1. Cu4I3Cl [P-43m], neutral I vacancy, 32-atom cell, from the pure elements: DFT (r2SCAN) defect formation enthalpy ΔHf 2.8 eV
2. BaTeSe2 [C2/c], neutral Se vacancy, 32-atom cell, from the pure elements: PET-MAD-S 1.6 (machine-learned potential) defect formation enthalpy ΔHf 0.7 eV
3. HgZn2Te3 [Pm], neutral point defect V_Zn (site 4 of 4), 24-atom host supercell, chemical potentials taken from the elemental phases: SevenNet-l3i5 (machine-learned potential) defect formation enthalpy ΔHf 1.4 eV
4. CaSO4 [I41/a], neutral point defect V_Ca, 24-atom host supercell, chemical potentials taken from the elemental phases: r2SCAN+D3(BJ) defect formation enthalpy ΔHf 11.7 eV
5. YOs2Si2 [I4/mmm], neutral point defect Os_i, 25-atom host supercell, chemical potentials taken from the elemental phases: optB86b-vdW (remark: doubtful: it includes the strain energy of another functional's geometry) defect formation enthalpy ΔHf 4.1 eV
6. MnSnS4, neutral point defect V_Mn in a sheet, 36-atom host supercell, chemical potentials taken from the elemental phases: DFT (r2SCAN) defect formation enthalpy ΔHf 6.5 eV
7. Sc6Sb2P [P-62m], neutral point defect V_Sb, 27-atom host supercell, chemical potentials taken from the elemental phases: r2SCAN+rVV10 defect formation enthalpy ΔHf 4.1 eV
8. GaSb [P42/mnm], neutral point defect Ga_Sb, Ga-rich environment, 32 atoms per supercell: hybrid DFT (HSE06) (remark: doubtful: it includes the strain energy of another functional's geometry) defect formation enthalpy ΔHf 1.4 eV
9. Ti3ZnC2 [P63/mmc], neutral C vacancy, 48-atom cell, from the pure elements: PET-OMat-S (machine-learned potential) defect formation enthalpy ΔHf 2.5 eV
10. Y3O [P6322], neutral point defect V_O, Y-rich environment, 24 atoms per supercell: r2SCAN+SOC defect formation enthalpy ΔHf 0.0 eV
11. Ba3MgTaNbO9 [P3m1], neutral point defect V_O (next to 1 Mg and 1 Ta), 30-atom host supercell, chemical potentials taken from the elemental phases: DFT (PBEsol) defect formation enthalpy ΔHf 6.4 eV
12. TiTa2Mo5 [I4/mmm], neutral point defect Ti_Mo (next to 8 Mo), 32-atom host supercell, chemical potentials taken from the elemental phases: hybrid DFT (HSE06) (remark: doubtful: it includes the strain energy of another functional's geometry) defect formation enthalpy ΔHf 0.3 eV
13. Ga4NP2As [P3m1], neutral point defect V_As, 32-atom host supercell, chemical potentials taken from the elemental phases: vdW-DF3-opt2 (remark: doubtful: it includes the strain energy of another functional's geometry) defect formation enthalpy ΔHf 2.0 eV
14. BeCd3S2Te2 [R3m], neutral point defect V_Be, 32-atom host supercell, chemical potentials taken from the elemental phases: PET-OMat-S (machine-learned potential) defect formation enthalpy ΔHf 2.2 eV
15. Mg2YAg [Cmcm], neutral point defect Ag_Mg, 32-atom host supercell, chemical potentials taken from the elemental phases: DFT-LDA (remark: doubtful: it includes the strain energy of another functional's geometry) defect formation enthalpy ΔHf 0.0 eV
16. Ga5Al3N4P4 [Pm], neutral point defect V_N (site 2 of 4), 32-atom host supercell, chemical potentials taken from the elemental phases: DFT (r2SCAN) defect formation enthalpy ΔHf 2.7 eV
17. KCdSbCl6 [P312], neutral Sb interstitial, 27-atom cell, from the pure elements: DFT (r2SCAN) defect formation enthalpy ΔHf 2.0 eV
18. RbAgBr3 [I4/m], neutral point defect O_i, 30-atom host supercell, chemical potentials taken from the elemental phases: hybrid DFT (HSE06) (remark: doubtful: it includes the strain energy of another functional's geometry) defect formation enthalpy ΔHf 1.3 eV
19. CdZnSe2 [C2], neutral point defect Zn_i, 36-atom host supercell, chemical potentials taken from the elemental phases: DFT (PBEsol) defect formation enthalpy ΔHf 2.0 eV
20. La2Au3AgAl4 [P-4m2], neutral point defect Au_Al (site 2 of 3), 30-atom host supercell, chemical potentials taken from the elemental phases: PET-MAD-S 1.6 (machine-learned potential) defect formation enthalpy ΔHf 0.8 eV
21. rocksalt LaS [Fm-3m], neutral point defect V_S, S-rich environment, 32 atoms per supercell: PET-MAD-S 1.6 (machine-learned potential) defect formation enthalpy ΔHf 5.3 eV
22. TaFePt2 [I4/mmm], neutral point defect V_Ta, 36-atom host supercell, chemical potentials taken from the elemental phases: DFT (PBEsol) defect formation enthalpy ΔHf 3.5 eV
23. Ti7TaC4 [R3m], neutral point defect V_C (next to 6 Ti), 24-atom host supercell, chemical potentials taken from the elemental phases: MACE-MPA-0 (machine-learned potential) defect formation enthalpy ΔHf 2.6 eV
24. Ti2IrRhCo2Al2 [P-4m2], neutral point defect V_Rh, 32-atom host supercell, chemical potentials taken from the elemental phases: SOGGA (remark: doubtful: it includes the strain energy of another functional's geometry) defect formation enthalpy ΔHf 2.3 eV
25. La2Ir4CuAs3 [P-4m2], neutral point defect As_i, 30-atom host supercell, chemical potentials taken from the elemental phases: hybrid DFT (HSE06) (remark: doubtful: it includes the strain energy of another functional's geometry) defect formation enthalpy ΔHf 2.4 eV
26. Ba4PtAg2 [P-1], neutral Ba vacancy (next to 3 Ag and 2 Pt), 35-atom cell, from the pure elements: DFT (r2SCAN) defect formation enthalpy ΔHf 2.2 eV
27. La2SnGe2 [P4/mbm], neutral point defect V_Sn, 30-atom host supercell, chemical potentials taken from the elemental phases: hybrid DFT (HSE06) (remark: doubtful: it includes the strain energy of another functional's geometry) defect formation enthalpy ΔHf 1.0 eV
28. In4NP3 [P3m1], neutral P vacancy (site 1 of 3), 32-atom cell, from the pure elements: PBEsol+D3(BJ) (remark: doubtful: it includes the strain energy of another functional's geometry) defect formation enthalpy ΔHf 2.3 eV
29. MgHg3Se2Te2 [Pmm2], neutral point defect Cu_i, 32-atom host supercell, chemical potentials taken from the elemental phases: DFT (r2SCAN) defect formation enthalpy ΔHf 1.3 eV
30. MnFe2Al [F-43m], neutral point defect V_Mn, 32-atom host supercell, chemical potentials taken from the elemental phases: DFT (PBEsol) (remark: doubtful) defect formation enthalpy ΔHf 1.0 eV
31. MgPtAl [Pnma], neutral point defect Al_i, 24-atom host supercell, chemical potentials taken from the elemental phases: r2SCAN+rVV10 (remark: doubtful: it includes the strain energy of another functional's geometry) defect formation enthalpy ΔHf 1.7 eV
32. Cd2SSe [Pmmn], neutral point defect S_Se, 32-atom host supercell, chemical potentials taken from the elemental phases: PET-OMAD-S (machine-learned potential) defect formation enthalpy ΔHf -0.1 eV